DFT results

Within PBEsol ΔSCF on r2SCAN geometries, Ge(Y)–Hf(Y) in cubic yttrium oxide (charge -2, on the Y site with 6 O at 2.28 Å and the Y site with 6 O at 2.25 to 2.33 Å, atom: Ge with 2 O at 2.00 to 2.04 Å, part of the defect) (remark: such values missed their lab check) is found to have a Ge 2p binding energy minus that of germanium substituting for yttrium in charge state +1 of -3.55 eV.

Within r2SCAN ΔSCF, Ge on Al's site next to Y on Al's site in alpha-Al2O3 (R-3c) (charge -1, atom: Ge with 6 O at 2.06 to 2.32 Å, part of the defect) (remark: such values missed their lab check) is found to have a Ge 2p binding energy minus that of germanium substituting for aluminum in charge state +1 of -3.03 eV, a Ge 2p BE shift due to initial-state effects, relative to the Ge-on-Al defect at q = +1 of -2.91 eV and a core-hole screening contribution to the Ge 2p binding-energy shift with respect to substitutional Ge_Al with charge +1 of -0.12 eV.

Within r2SCAN ΔSCF on HSE06 geometries, a Ge atom (bonded to 1 F at 1.75 Å and 3 Ge at 2.40 to 2.44 Å; bonded to the added F; 1.1 Å into the Ge from the interface) at a Ge dangling bond (backed by three Ge) with added F (charge 0; 0.7 Å into the Ge from the interface) in a stack of nitrided GeO2 on Ge(001) (remark: atoms' shifts narrowly missed their lab check; one small model of the interface) is found to have a XPS binding-energy shift of Ge 2p from the same atom's defect-free value of 0.63 eV.

An Ir(Ge) center in rutile germanium dioxide (charge -1, atom: Ge with 6 O at 1.84 to 1.93 Å, 2.9 Å from the defect) was studied in PBEsol ΔSCF on r2SCAN geometries (remark: such values missed their lab check), where its Ge 2p binding energy shift with respect to the pristine bulk equals -0.62 eV.

A Ge atom (bonded to 2 Si at 2.40 to 2.55 Å and 1 Ge at 2.46 Å; 2.0 Å from the defect's centre; 6.3 Å into the Si0.5Ge0.5 from the interface) at a Ge vacancy (charge 0; 4.9 Å into the Si0.5Ge0.5 from the interface) in a stack of Si0.5Ge0.5 biaxially strained to match the underlying Si(001) substrate was studied in HSE06 ΔSCF (remark: atoms' shifts narrowly missed their lab check; one small model of the interface), where its Ge 2p XPS chemical shift relative to the average binding energy inside defect-free Si0.5Ge0.5 equals -0.05 eV.